Computed values

According to PBEsol, CuB₂SiO₆ (R-3) has a volume of 8.2 Å³ per atom.
At the r2SCAN level, ordered W₀.₂₅Mo₀.₇₅ (P2₁/m) shows a formation energy of 0.37 eV per atom.